compound	symmetry	functional	result
CeNi(BO3)2	R-3	r2SCAN+U	mean Bader basin volume (Ce) 15.5 Å³; mean Bader basin volume (Ni) 8.8 Å³; mean Bader basin volume (B) 1.6 Å³; mean Bader basin volume (O) 13.1 Å³
Cu2CoSeO6	C2/c	r2SCAN+U	mean Bader charge (Cu) 1.23 e; mean Bader charge (Co) 1.42 e; mean Bader charge (Se) 2.78 e; mean Bader charge (O) -1.11 e
C14 Laves phase ErOs2	-	r2SCAN	absorption of a small sphere in water (400 to 700 nm) 11 μm²/μm³; absorption of a small sphere in water (700 to 1350 nm) 3.7 μm²/μm³
Ba3In2O5Se	P4/mmm	r2SCAN	distance to the next valence band 0.00 eV